Formula; Symmetry; Case; Method; Remark; Result
bare W(110); -; "C atom (bonded to H and 2 C, and to W of the surface; C-C 1.47 to 1.49 Å, C-surface W 2.11 Å) of intact adsorbed Mo(C6H6)2, coverage 0.88 per nm²"; PBEsol ΔSCF on r2SCAN+rVV10 geometries; "its lab check passed, but had no case like this; partly dissociated, with a bond stretched by over 18%"; BE(C 1s) relative to the Fermi edge with single-line experimental calibration 284.10 eV
reaction Cu(P(CH3)3)Cp(g) + 2 AlH3(N(CH3)3)(g) → CuAl(s) + AlCp(g) + 2 N(CH3)3(g) + P(CH3)3(g) + 3 H2(g); -; -; ωB97M(2) with measured sublimation enthalpies and rev-vdW-DF2's formation energy of the solid; the same calculation in ωB97M-V missed its lab check; ΔH_rxn(298 K) 0.76 eV
amorphous GaZnO_x (Ga/Zn = 2/1); -; O atom (neighbours Ga at 1.85 Å (which has 5 O), Ga at 1.86 Å (4 O), Zn at 2.05 Å (5 O)), quenched, defect-free, sample ID 3, 1 eV broadening applied, energy calibrant: measured ZnO peak; r2SCAN with half a core hole; "not checked against measurements; a learned potential made the glass"; "peak absorption cross section at the oxygen K edge (1st peak out of 3) 0.91 Mb; O K-edge XAS intensity at the top of peak 2 of 3 (as a cross section) 1.25 Mb; maximum cross-section of the 3rd of 3 peaks in the O K-edge absorption spectrum 0.47 Mb"
amorphous GaZnO_x (Ga/Zn = 5/1); -; O atom (bonded to 3 Ga at 1.84 to 1.92 Å), sample 4, generated by quenching, no defect introduced; HSE06 on r2SCAN geometries; "such values missed their lab check; a learned potential made the glass"; ¹⁷O quadrupole coupling constant (C_Q) 6.40 MHz
o-HfO2; Pca21; nearest-neighbor F_{O}–Zr_{Hf} pair, charge 0, spin 1/2, on the O site with 3 Hf at a mean 2.10 Å, about C1 symmetry, nucleus: Zr with 6 O at 2.10 to 2.38 Å and 1 F at 2.21 Å, part of the defect and with the most spin; HSE06; "hardly checked against measurements for such a metal; much of the isotropic part may be the PAW potential's error; the isotropic part is numerically unsure by about 3 MHz; the electron may be partly the host's own; the orbital term is left out, and may be large; the isotropic part lacks core polarization"; "zirconium-91 principal hyperfine coupling (smallest in magnitude) 65.3 MHz; zirconium-91 principal hyperfine coupling (intermediate in magnitude) 94.9 MHz; largest-magnitude principal value of the ⁹¹Zr hyperfine tensor 124 MHz"
a single Zn adatom on monolayer WS2; -; -; HSE06+D3(BJ)//r2SCAN+rVV10; the same calculation in r2SCAN+rVV10 missed its lab check on metal adatoms; adatom adsorption energy, E_ads = E(slab+atom) − E(slab) − E(atom) -0.404 eV
bilayer of GaSe-type Ga2SSe (Se-Ga-Ga-S from the bottom) on SnS2 in AbC BccB stacking; -; stacking written from the bottom layer up, anion sites capitalized, lattice mismatch fully accommodated by strain; rev-vdW-DF2; not checked against measurements; "electrostatic potential step Δφ across the slab (vacuum above minus below) -132.2 mV; in-plane rigid-layer mode frequency 16.3 1/cm; rigid-layer breathing mode frequency 30.6 1/cm"
amorphous InZnO_x (In/Zn = 1/3); -; "O atom (bonded to 1 In and 2 Zn; 3.09 Å from the defect) at an O vacancy holding one H (charge -1; as H on metal; the missing O was bonded to 1 In and 3 Zn; nearest metals Zn at 1.5 Å, Zn at 1.9 Å, In at 2.2 Å, Zn at 2.7 Å and Zn at 2.9 Å)"; r2SCAN; "such values missed their lab check; a learned potential made the glass; it may ionize in a larger cell; metals trap two of the electrons, and in HSE06 such forms are almost never as stable as charge +1"; "¹⁷O quadrupole coupling constant (C_Q) 4.59 MHz; electric field gradient asymmetry parameter 0.11"
H-covered Si(001)-2×1, strained by −1.5% in its plane; -; neutral N atom on Si's site, surface cell area 2.29 nm²; r2SCAN+rVV10; includes a rearrangement of the surface; "⟨d(N–host)⟩ for the bonds of N in the top atomic layer 1.96 Å; ⟨d(N–host)⟩, layer 3, between dimer rows 1.83 Å; mean nitrogen–host bond length in the third atomic layer under a dimer row 1.80 Å; mean N–host bond length at a layer-4 site between the dimer rows 1.83 Å; average length of the N–host bonds in the fourth atomic layer, directly beneath a dimer row 1.98 Å; mean N-host bond distance (N in the 6th atomic layer) 1.84 Å"
ScAl; Pm-3m; freestanding (111) thin film (t = 1.85 nm), conduction along [1-21] at 300 K, 19 layers of atoms, each face ending in aluminum; r2SCAN; not checked against measurements; "ballistic conductance per unit width G/W 5.89 G₀/nm; ballistic conductance per unit cross-sectional area 0.247 ×10¹⁵ S/m²; per-area ballistic conductance ratio (G/A)/(G/A)_bulk 0.645; conductivity relative to bulk at the same constant relaxation time 0.350"
hydrogen-passivated Si(100)-2×1 surface with one hydrogen atom on each dimer atom; -; "etch step (*Si)2(*SiH)SiF + HF(g) → (*Si)(*SiH)SiF2 + *SiH (HF breaking the Si-Si back bond; doped with P; P in place of a subsurface Si, two bonds from the site), 1.18 nm² supercell"; RPBE//r2SCAN+rVV10; "not checked against measurements; a state is metallic, and so sensitive to the k-mesh"; "E_ads of the reactant (negative if bound) -0.05 eV; ΔE_r for the best of the sites examined (separated reactants to product) -0.36 eV"
Al(CH3)2Cl adsorbed on Al/Rh-terminated RhAl(110) precovered with 7.9 CH3 per nm²; -; 1.01 nm² cell; rev-vdW-DF2; -; "d(Al–C) in the adsorbate 1.96 Å; d(Al–Cl) in the adsorbate 2.16 Å"
short-circuited Ru(0001)/Hf0.5Zr0.5O2(111)/Ru(0001) capacitor with a polar Pca2_1 film; -; 6 cation planes thick, ordered alloy, hcp Ru strained to fit the film, abrupt single-domain model, polarization counted from cubic fluorite, with Hf in place of all the outermost cations at its top interface, polarized toward the top interface; TASK on r2SCAN+rVV10 geometries; not checked against measurements; Φ_n(top interface) − Φ_n(stoichiometric top interface) -0.10 eV
gas-phase dissociation Hf(NiPr2)(OMe)3 → Hf(OMe)3 + NiPr2; -; -; ωB97M-V//ωB97X-D3(BJ); not checked against measurements; BDE at 0 K 4.03 eV
OH⁻-induced splitting of GeH2(SiH3)-SiH3 (SiGe model cluster) at its Ge–Si bond under aqueous conditions; -; adduct-free direct pathway, 1 M etchant, 4 added explicit waters; PBE0-D3(BJ)/SMD//B3LYP-D4; this method missed its lab check; "Gibbs free energy of the reactant complex relative to the separated reactants at 25 °C 30.1 kJ mol⁻¹; Gibbs energy with respect to the infinitely separated reactants of the intermediate with the bond cleaved and a new group attached to the centre at 25 °C 107.7 kJ mol⁻¹; free energy of the hydrogen-transfer transition state TS2 with respect to the isolated reactants at 25 °C 117.4 kJ mol⁻¹; relative Gibbs energy of the post-reaction complex (25 °C, separated reactants as zero) 36.5 kJ mol⁻¹"
hydroxylated (0001) surface of α-Al2O3 at a bridging OH coverage of 15.3 nm⁻²; -; "band of the O-H stretch of hydrogen-bonded OH bonded to two Al and Zn (the higher in wavenumber of 2 such; one mode per cell) at the reacting site after the step O-SiMe3* + ZnEt2 → O-ZnEt* + SiMe3Et (earlier: SiMe3(NMe2) binds at O-H and loses NMe2 as HNMe2), 1.4 nm² supercell"; r2SCAN+rVV10; "not checked against measurements; the product may have lower forms"; absolute IR intensity A per cell (E-field perpendicular to the surface) 0.6 km/mol
antipolar orthorhombic (Pbca) HfO2 with La on 12.5% of the cation sites and compensating vacancies on 3.12% of the O sites, with the dopants filling adjacent cation planes in turn, normal to the polar phase's c axis; -; stress-free, Hf28La4O62 cell; r2SCAN; not checked against measurements; "pseudocubic lattice parameter, shortest axis 5.095 Å; middle pseudocubic lattice parameter 5.163 Å; length of the longest pseudocubic cell edge 5.257 Å"
β-SiC; -; nearest-neighbor Al_{Si}–C_{Si} pair, 3C polytype, charge 0, spin 1/2, about Cs symmetry, nucleus: Al with 4 C at 1.95 to 2.19 Å, part of the defect, 2.19 Å from the atom with the most spin; HSE06; the isotropic part lacks core polarization; "²⁷Al principal hyperfine constant A_ii (smallest in magnitude) -18.4 MHz; aluminum-27 A-tensor principal value ranked second by magnitude -57.0 MHz; largest-magnitude principal value of the ²⁷Al hyperfine tensor -57.8 MHz"
amorphous InZnO_x (In/Zn = 1/5); -; "O atom (bonded to 1 In and 3 Zn; 3.76 Å from the defect) at an O vacancy (charge 0; the missing O was bonded to 1 In and 3 Zn; nearest metals Zn at 1.7 Å, Zn at 1.9 Å, Zn at 2.0 Å, In at 2.6 Å and Zn at 3.1 Å)"; LAK on r2SCAN geometries; "such values missed their lab check; a learned potential made the glass; it may ionize in a larger cell"; ¹⁷O quadrupole coupling constant (C_Q) -1.08 MHz
the second intermediate in the aqueous cleavage of the Si-Ge bond of Si(GeH3)(OH)F-GeH3 (a cluster model of SiGe) by HF2⁻; -; "3 further explicit waters, etchant at 1 mol/L, associative path; at this point: with the bond broken and a new group on the center"; ωB97M-V/SMD//B3LYP-D4; -; "IAO charge on the central Si atom 1.65 e; IAO charge on the leaving Ge -0.37 e"
hydroxylated m-ZrO2(-111) with 4.5 bridging OH per nm²; -; reaction O-H* + MgCp2 → O-Mg(C5H5)* + CpH (first ligand exchange), 1.33 nm² surface cell; HSE06-D3(BJ)//r2SCAN+rVV10; not checked against measurements; "energy of reaction ΔE_r (reactants and products both separated) -0.72 eV; reaction energy ΔE at the best site sampled, with reactants and products at infinite separation -1.61 eV; ΔE (separated reactants → adsorbed products, before desorption) -1.67 eV; energy required to desorb the gaseous product 0.96 eV"
AlN; -; nearest-neighbor Mg_{Al}–Zn_{Al} pair, charge -1, spin 1/2, about Cs symmetry, nucleus: N with 3 Al at 1.85 to 1.86 Å and 1 Mg at 2.07 Å, 3.15 Å from the atom with the most spin; PBEsol on HSE06 geometries; -; "¹⁴N Fermi contact hyperfine constant 2.91 MHz; ¹⁴N anisotropic hyperfine constant b (A∥ = a + 2b) 4.09 MHz; ¹⁴N NQCC -0.27 MHz; net spin within the atom's Voronoi cell 0.083 electrons"
Ni2Al3; P-3m1; Re_{Ni}; PBEsol on r2SCAN geometries; not checked against measurements; dissolution energy of Re with elemental bulk Re and Ni as reference states 2.45 eV
the reaction Al(CH3)3* → Al(CH3)2* + CH3* on Mo(321) precovered with 6.3 Br per nm²; -; 1.11 nm² cell; rev-vdW-DF2; "this method missed its lab check on clean surfaces' barriers; an adsorbed state may be short-lived"; energy barrier for the surface reaction from the adsorbed initial state 0.16 eV
GaP; -; Sb_{Ga}, lowest-energy configuration for each charge state; HSE06; "it may have changed its form; not checked against measurements"; "(+1/0) charge transition level above the VBM at -2% biaxial strain in the (001) plane 1.319 eV; defect level E(+1/0) − E_v, uniaxially stressed along [110] to -1% strain 1.342 eV"
a single Zn adatom on Rh(111); -; unreacted with the surface; RPBE; the same calculation in r2SCAN+rVV10 missed its lab check; adatom adsorption energy vs. free atom, sign chosen so that positive means bound 1.24 eV
GaN; -; nearest-neighbor Cd_{Ga}–Va_{Ga} pair, total magnetic moment 2 μB for q = +2 and 1 μB for q = +1; HISS + one-dimensional multiphonon theory with HSE06 coupling; "the same atoms are lower as another defect; such values missed their lab check badly, and real capture can be far faster"; hole trapping cross-section at room temperature, direct multiphonon mechanism, trap charge +1 before capture 2.2e-18 cm²
HfZrO4; Pc; nearest-neighbor La_{Zr}–W_{Hf} pair, polar orthorhombic phase, Hf and Zr in alternate (001) planes, charge -1, spin 1, about C1 symmetry, nucleus: Zr with 7 O at 2.04 to 2.25 Å, 3.43 Å from the atom with the most spin; HSE06; "hardly checked against measurements for such a metal; the isotropic part lacks core polarization"; axial hyperfine parameter b of ⁹¹Zr (defined by A∥ = a + 2b) -0.32 MHz
gas-phase dissociation BCl2(hfac)⁻ → BCl2 + hfac⁻; -; hfac: hexafluoroacetylacetonato; ωB97M-V//ωB97X-D3(BJ); not checked against measurements; dissociation energy at 0 K 4.59 eV
β-phase Si3N4 (0001) surface with areal densities of 6.0 NH2/nm² and 6.0 NH/nm²; -; band of the N-H stretch of weakly hydrogen-bonded NH bonded to Ru and Si (one mode per cell) at the reacting site after the step N-H* + Ru(EtCp)(dmpd) → N-Ru(EtCp)* + Hdmpd (dmpd = 2,4-dimethylpentadienyl), 1.5 nm² supercell; rev-vdW-DF2; "not checked against measurements; the product may have lower forms"; absolute IR intensity A per cell (E-field perpendicular to the surface) 3.3 km/mol
single Co adatom on Pt-substituted Ta(110) (Pt in 1/4 of the top layer); -; -; transition-state theory on PBEsol with r2SCAN+rVV10's prefactor; "not checked against measurements; may be too low, as the atom has already sunk at this saddle; the added element's arrangement is assumed; the prefactor is assumed, and may be tenfold off"; "site-exchange rate per path with a top-layer atom, 25 °C 45 s⁻¹; site-exchange rate per path with a top-layer atom, 100 °C 7600 s⁻¹; site-exchange rate per path with a top-layer atom, 250 °C 2.6e+06 s⁻¹; site-exchange rate per path with a top-layer atom, 400 °C 6.7e+07 s⁻¹"
SiHCl3 on the Si-terminated ZrSi2(021) surface (axes c < a < b); -; -; rev-vdW-DF2; -; "d_min(H–Zr), adsorbate H to surface Zr 2.27 Å; d(Cl–Si) in the adsorbate 2.04 Å; d(Si–H) in the adsorbate 1.49 Å"